Calculated properties

Task: estimate the rev-vdW-DF2 on r2SCAN+rVV10 geometries result for the reaction Al-O + HF → Al-F + H-O of one molecule with one Al-O bond in a-MgAl$_{2}$O$_{4}$ (avg. over 3 typical bond sites) (remark: the same calculation in r2SCAN+rVV10 missed its lab check on reaction energies; a learned potential made the glass; the search is unsure in glasses with a metal; many such bonds gave no path; at some sites the attacked bond doesn't fully break; at some sites it includes a lasting rearrangement of the glass).
Answer: energy of reaction from the separated gas molecule and glass, negative when energetically favored -0.23 eV

Q: What does HSE give for Ru replacing Ga (RuGa) in zinc blende gallium phosphide (charge -1, spin 1, about C3v symmetry, nucleus: Ru with 4 P at 2.27 to 2.32 Å, part of the defect and with the most spin) (remark: the ground state is unsure)?
A: The spin density integrated over the atom's Voronoi cell is 1.142 electrons, the local s-channel spin population (PAW-sphere projection) is 0.004 electrons, the spin-up minus spin-down p occupation in the atom's PAW sphere is 0.046 electrons, the d-orbital spin population in the atom's PAW sphere is 0.873 electrons and the f-projected spin magnetization within the atom's PAW sphere is -0.001 electrons.